ZnIn2SnO6 [R3], +2.4% uniaxial strain along [0001], other dimensions held by PBEsol → lowest Γ-point phonon frequency excluding acoustic modes (imaginary reported as negative) 95.72 1/cm
ruthenium phosphide RuP$_4$ [C222$_1$, orthorhombic] by HSE06 → lowest Γ-point phonon frequency excluding acoustic modes (imaginary reported as negative) 152.2 1/cm
Co-Ag-Ni compound Co$_3$Ag$_2$Ni [C2/m, monoclinic] by PBEsol → lowest Γ-point phonon frequency excluding acoustic modes (imaginary reported as negative) 96.52 1/cm
Mg-La-Y compound MgLa$_3$Y$_2$ [P4/mmm, tetragonal], uniaxial strain ε = +0.75% along [110] by r2SCAN (remark: doubtful: it relaxed to a cell whose proportions differ from the given one's by over 8%) → lowest Γ-point phonon frequency excluding acoustic modes (imaginary reported as negative) 47.30 1/cm